Q: What does HSE06 on r²SCAN geometries give for an O atom (bonded to 3 In; 3.15 Å from the defect) at an O vacancy holding one H (charge +1; as H on metal; the missing O was bonded to 3 In and 1 Zn; nearest metals Zn at 2.1 Å, In at 2.1 Å, In at 2.6 Å, In at 2.8 Å and Ga at 3.0 Å) in InGaZnO4 in the amorphous phase (remark: such values missed their lab check; a learned potential made the glass; the structure isn't a minimum in HSE06)?
A: The electric quadrupole coupling constant C_Q of the O-17 nucleus is 6.00 MHz.